r2SCAN meta-GGA run on rubidium tantalum oxide (Rb3TaO4) (Cm) (remark: without LO-TO splitting) finished: top optical phonon = 849 cm⁻¹
r2SCAN+D4 run on LaTeBr (Pmmn) finished: density = 4.82 g/cm³, energy above competing phases = 85 meV/atom
r2SCAN meta-GGA run on Cu2ZnSiS4 (Pmn21) finished: density = 4.04 g/cm³, energy above competing phases = -15 meV/atom, cohesive energy = 3.90 eV/atom [experiment: density 3.964 g/cm³ (orthorhombic, calculated from X-ray cell)]
rev-vdW-DF2 run on magnesium zinc chloride (MgZnCl4) (I-4) finished: energy of formation = -1.62 eV per atom
r2SCAN+rVV10 run on La4Ca2Ge2I7 (C2/m) finished: calculated band gap = 0.00 eV
r2SCAN+rVV10 run on barium tin nitride (Ba3SnN) (Pnma) finished: energy of formation = -0.74 eV per atom
DFT (PBEsol) run on BaTh3P4 (Pm-3m) finished: energy of formation = -1.34 eV per atom
r2SCAN meta-GGA run on Zn(HCO2)2 (P21/c) finished: calculated least direct gap = 5.06 eV
G0W0@r2SCAN run on GaAlCl4 (gallium(I) tetrachloroaluminate) (Pnna), start: r²SCAN finished: least direct gap by G0W0 from r2SCAN = 7.08 eV, excess of the least direct gap over the band gap by G0W0 from r2SCAN = 0.15 eV
HSE06 hybrid DFT run on Ag3P16I3 (Pmn21) finished: calculated least direct gap = 1.03 eV, calculated band gap with spin-orbit coupling = 1.03 eV
a learned potential, at 300 K with vibrations, on a structure that the potential relaxed and DFT didn't run on nickel indium arsenide (Ni3InAs) (P-6m2) finished: volume at 300 K with vibrations by a learned potential = 14.24 Å³ per atom
r2SCAN meta-GGA run on BiNa6TeF (F-43m) finished: net moment = 0.00 μB per atom